## monoclinic HfO2 in P21/c, interstitial Ir, net spin 0 μB at charge +1 and 1 μB at charge 0
DD-r2SCAN + one-dimensional multiphonon theory with HSE06 coupling results
remark: one charge is never the lowest (negative U); the carrier changes its orbital on the way; from an extrapolated curve; near or past the s-wave limit, so it only shows fast capture; such values missed their lab check badly, and real capture can be far faster
direct multiphonon capture cross-section at 300 K (electron capture at charge +1): 1.9e-13 cm²

## hydroxylated (101) face of α-cristobalite SiO₂ with 4.9 OH nm⁻² present as single silanols, band of the O-H stretch of OH bonded to Si (2 modes per cell) at the reacting site before the step Mo(CO)6 → Mo(CO)5* + CO, supercell cross-section 1.6 nm²
DFT (PBEsol) results
remark: not checked against measurements
infrared intensity (per cell, field normal to the surface): 3.6 km/mol

## bare Mo(110), C atom (bonded to 3 F and C) of intact adsorbed CF3COOH, coverage 0.89 per nm²
r2SCAN+rVV10 results
shortest bond length C-F: 1.34 Å
longest bond length C-F: 1.36 Å
bond length C-C: 1.52 Å
height above the adsorbate-free surface's top heavy atom: 3.3 Å

## gaseous WCl5(SMe2), name: pentachloro(dimethyl sulfide)tungsten
r2SCAN-D4//ωB97X-D3(BJ) results
remark: not checked against measurements
vertical ionization energy: 7.78 eV
adiabatic ionization energy: 7.66 eV
vertical electron affinity: 2.69 eV
adiabatic electron affinity: 2.98 eV
anion vertical detachment energy: 3.13 eV

## a free-standing (001) film of 3 cation layers cut from rutile (P42/mnm) TiO2, bare, held to its symmetry
r2SCAN+rVV10 results
remark: the same calculation in HSE06 missed its lab check; keeps its phase only while its symmetry is held; the k-mesh can miss a band edge
ionisation energy (from the bulk band edge, mean of both faces): 5.82 eV

## complex of one oxygen vacancy and 2 hydrogen atoms near the a-HfO₂/a-InGaZn₄O₇ interface, within non-crystalline HfO₂, 0.2 Å from interface no. 1
HSE06 hybrid DFT results
remark: one site in one model; one charge is only metastable; a nearby site is lower; a lower state of another sort isn't counted; includes a wider rearrangement of the stack; this method missed its lab check
transition level above valence band of amorphous InGaZn4O7 (+2/+1): 6.21 eV
transition level above valence band of amorphous InGaZn4O7 (+2/0): 3.74 eV

## hydrogen interstitial in the subsurface region of Pt(111), weakest-bound of 7 H_ads per cell (14.8 nm⁻²) taken to its lowest-energy site with depth between 2.15 and 4.3 Å, the rest remaining H_ads
RPBE on rescaled rev-vdW-DF2 geometries results
remark: the same calculation in rev-vdW-DF2 missed its lab check on pure metals
energy relative to H on the surface: 0.72 eV

## reduced-density amorphous InGaZnO₄ (ρ = 5.53 g cm⁻³), Zn atom (bonded to 4 O; 3.59 Å from the defect) at an O vacancy (charge 0; the missing O was bonded to 3 In and 1 Zn; nearest metals In at 1.7 Å, Zn at 2.0 Å, In at 2.5 Å, In at 2.9 Å and In at 2.9 Å)
HSE06 on r2SCAN geometries results
remark: such values missed their lab check; a learned potential made the glass; the sign means little, as η is near 1
quadrupole coupling C_Q of ⁶⁷Zn: -21.3 MHz